First-principles data

PBE0 run on NaLiSbNbO6 [R3], Ti_Sb defect, 1 in 4 (remark: doubtful) finished: total magnetic moment per cell = 0.250 Bohr magnetons, maximum local spin moment = 0.032 Bohr magnetons
PBE run on Ta2O5 [Cmmm], N_O defect (site 1 of 3), 1 in 20 (remark: doubtful: it includes the strain energy of another functional's geometry) finished: substitution energy E_sub = 4.92 eV
PBEsol run on Cd5Se2Te3(100) surface [I-4m2], 9.0 Å film finished: average nearest-neighbor distance ⟨dNN⟩ = 2.669 angstrom, extent of the slab's atomic coordinates along the surface normal = 7.713 angstrom, min. internuclear distance = 2.582 angstrom
WC run on NbTiO4(100) surface [I-4m2], 5.9 Å film (remark: doubtful: it includes the strain energy of another functional's geometry) finished: E_surf = 0.81 J/m2
SevenNet-l3i5 (machine-learned potential) run on rock-salt InN [Fm-3m], neutral In vacancy, 32-atom cell, N-rich finished: formation energy = 3.59 eV
LDA run on PtSnS4 [C2/m], 2D sheet, 1 layer (remark: doubtful: it includes the strain energy of another functional's geometry) finished: formation enthalpy = -0.50 eV per atom
PBE run on WV2C3(10-10) surface [P-62c], 8.5 Å film (remark: doubtful: it includes the strain energy of another functional's geometry) finished: E_surf = 2.92 J/m2
PBEsol run on Hf4Zr3Sn [Pmm2] finished: DOS near EF (about ±0.4 eV) = 0.990 states/eV per atom
WC run on BiMn [P63/mmc] finished: DOS near EF (about ±0.2 eV) = 0.511 states/eV per atom, spin polarisation near the Fermi level = 3.61 %, maximum local spin moment = 3.418 Bohr magnetons; vs expt.: ordered moment 4 μB (low-temperature phase, NiAs type, for Mn, 10 K, neutron diffraction)
PBEsol run on Hf2Zr2N3 [R3m], C substituting for N (next to 6 Hf), 1 in 12 finished: unit-cell parameter a = 3.190 angstrom, c-axis length = 31.66 angstrom, average bond length at the dopant site (6 nearest neighbors) = 2.250 angstrom, relative variation of the volume per atom = 0.524 %
HSE06@PBE run on AlInPAs [R3m] finished: calculated smallest direct gap = 1.294 eV
PBE run on FeSi, thin film exposing the (001) face, about 9 Å thick (remark: doubtful) finished: WF = 4.40 eV
WC run on Al6C3N2 [R-3m], S_N defect, 1 in 6 (remark: doubtful: it includes the strain energy of another functional's geometry) finished: substitution energy E_sub = 1.79 eV
LDA run on FeMnPBr [Pmm2], 2D sheet, 3 layers finished: DOS near EF (about ±0.2 eV) = 0.742 states/eV per atom, spin polarisation near the Fermi level = 31.91 %, maximum local spin moment = 2.611 Bohr magnetons
PBE run on NaAuF4 [I4/mcm], neutral Au vacancy, 24-atom cell (remark: doubtful) finished: total magnetic moment per cell = 1 Bohr magnetons
PBEsol run on MoTiSr2O6 [I4/m], V_O^{×} defect (site 1 of 2), 30-atom cell finished: DOS near EF (about ±0.4 eV) = 0.391 states/eV per atom
PBE run on PdSi(001) surface [P213], 7.3 Å film finished: E_surf = 0.56 J/m2
PBEsol run on GaF3 [R-3c], Cd substituting for Ga, 1 in 8 finished: total magnetic moment per cell = 1 Bohr magnetons, maximum local spin moment = 0.174 Bohr magnetons
r2SCAN run on AlScInLuO6 [R3], In_Al^{×} defect, 40-atom cell finished: calculated largest spacing between adjacent energy levels near the Fermi level = 4.049 eV, calculated E_LUMO − E_HOMO = 4.049 eV
PBEsol run on VHfTa2Ti4Si8 [Cmmm] finished: D_calc = 7.110 g cm⁻³, average nearest-neighbor distance ⟨dNN⟩ = 2.571 angstrom, unit-cell parameter a = 7.163 angstrom, cell length b = 8.808 angstrom, c-axis length = 7.458 angstrom, mean bond length at the V site for 12-fold coordination = 2.723 angstrom
rev-vdW-DF2 run on hexagonal MoP(11-20) surface, 8.0 Å film finished: DOS near EF (about ±0.2 eV) = 0.938 states/eV per atom
revTPSS run on SnGeO4(100) surface [Cmmm], 12.9 Å film finished: calculated bandgap = 0.96 eV
PBE run on TiSi, thin film exposing the (010) face, about 8 Å thick finished: WF = 3.55 eV
PBE run on Cd2ZnTe3 [I-4m2], Cu substituting for Zn, 1 in 5 finished: calculated largest spacing between adjacent energy levels near the Fermi level = 0.651 eV, calculated E_LUMO − E_HOMO = 0.000 eV